Calculated properties

HSE06 on r²SCAN geometries run on InGaZnO₄ (amorphous, low density, 4.75 g/cm³), Ga atom (neighbours O at 1.90, 1.91, 1.95, 2.06 and 2.15 Å; nearest metal In at 3.11 Å; 2.55 Å from the defect) at interstitial H (charge +1; as a hydroxyl; nearest metals Zn at 2.5 Å, Ga at 2.6 Å, Zn at 2.6 Å, In at 2.6 Å and In at 2.8 Å) (remark: such values missed their lab check; a learned potential made the glass) finished: quadrupole coupling C_Q of ⁷¹Ga = 15.8 MHz, field-gradient asymmetry η = 0.28